{"formula": "GeSb₂Te₄", "case": "free-standing 2D crystal", "xc": "GGA-PBEsol", "lattice parameter a [Å]": 4.191, "average nearest-neighbour interatomic distance [Å]": 2.947, "distance between the outermost atomic planes [Å]": 10.92}
{"formula": "L10 MnGa", "xc": "GGA-PBEsol", "lattice parameter a [Å]": 2.672, "lattice constant c [Å]": 3.577, "density [g/cc]": 8.103, "average nearest-neighbour interatomic distance [Å]": 2.602}